First-principles data

Calculations on monoclinic KF·4H2O in No. 14 with r²SCAN+rVV10 yield a calculated lowest direct bandgap of 5.85 eV. With r²SCAN, we obtain for monoclinic Ca4NiAu in No. 15 a density of states at the Fermi energy of 0.56 per eV per atom. Calculations on cubic Rb2AgHgF6 in No. 225 with r²SCAN yield an E_f of -2.10 eV per atom. Calculations on Ba6Te5S in C2/m with r²SCAN yield a non-SOC r2SCAN band gap of 1.97 eV. Calculations on monoclinic Rb3Ca2UTe6 in No. 12 with r²SCAN+rVV10 yield an electron DOS mass m_de of 6.9 m0, a N_C (300 K) of 4.5e+20 per cm³, an energy distance to the next-lowest conduction band with the same spin orientation of 0.00 eV, an effective mass of holes of 4.2 m0, a hole density-of-states effective mass of 7.2 m0 and a valence-band effective DOS at 300 K of 4.8e+20 per cm³. With r²SCAN, we obtain for tetragonal Mg5Ga2Sn in No. 140 an electronic density of states N(E_F) with SO coupling of 0.37 per eV per atom. Calculations on monoclinic Rb2CrSnCl6 in No. 12 with r²SCAN+U+rVV10 shifted to the HSE06 gap yield a n_∞ of 1.87, a high-frequency relative permittivity of 3.51, a refractive index at 589 nm of 1.96, a long-wavelength Δn of 0.031, a Δn(589 nm) of 0.078 and a threshold energy for direct absorption of 1 per micrometer of 2.43 eV. With r²SCAN, we obtain for monoclinic ScNiP in No. 11 an E_f of -1.27 eV per atom. Calculations on hexagonal Ca2Au3Ga6 in No. 189 with r²SCAN yield a perceptual lightness L* of 81, a colour parameter a* of 2, a yellowness (b*) of 2 and a C* of 3. With r²SCAN, we obtain for hexagonal Co3GaGe2 in No. 191 a B_0 of 146 GPa. Calculations on cubic K2LiEuI6 in No. 225 with r²SCAN+rVV10 yield a Li–I nearest-neighbor distance of 2.88 Å, a Eu–I nearest-neighbor distance of 3.06 Å and a K–I nearest-neighbor distance of 4.20 Å. Calculations on tetragonal Sc2Ir5B2P in No. 127 with r²SCAN yield a mean Sc Bader volume of 9.2 Å3, a mean Ir Bader volume of 17.3 Å3, a mean B Bader volume of 6.8 Å3 and a mean P Bader volume of 13.1 Å3. Calculations on Hf4Ru5Ga in P4/mmm with r²SCAN yield a mean Hf Bader volume of 12.6 Å3, a mean Ru Bader volume of 19.8 Å3 and a mean Ga Bader volume of 12.4 Å3. Calculations on tetragonal Fe4Al in No. 87 with r²SCAN yield a first-neighbor distance r(Fe–Fe) of 2.46 Å and a Fe–Al nearest-neighbor distance of 2.51 Å. With r²SCAN, we obtain for Sr3Zn2Si4 in C2/m an imaginary part of the interband dielectric function at 3 eV of 13 and an imaginary part of the interband dielectric function at 5 eV of 6.9. Calculations on tetragonal TaNb2Rh3 in No. 123 with r²SCAN yield a mean Ta Bader volume of 13.6 Å3, a mean Nb Bader volume of 13.7 Å3 and a mean Rh Bader volume of 17.6 Å3.